When AlCuY (P-62m, No. 189) is calculated with DFT (r2SCAN), the volume is 19.0 Å³/atom.